Nb3Ir5 (Cmmm) | r²SCAN (remark: the magnetic order is undecided) | largest atomic moment 0.28 μB | magnetisation 0.00 T | size of the spin polarisation at Fermi level 0.00 % | lead of parallel spins over the best other order -3 meV per magnetic atom
ZnBeTe2 (I-42d) | G₀W₀@r2SCAN (with r2SCAN's spin-orbit coupling added) | theoretical least direct gap by G0W0 with spin-orbit coupling 2.95 eV | theoretical excess of the least direct gap over the band gap by G0W0 with spin-orbit coupling 0.06 eV
tetragonal dimolybdenum nitride, (001) face | r2SCAN+rVV10 | surface energy 2.32 J/m2
ZnH2C4O4 (C2/c), Tl_Zn center | the study of a defect (r2SCAN, along one configuration coordinate) | width of the defect's emission band at half its height, at 300 K 0.65 eV | defect's Huang-Rhys factor 14.9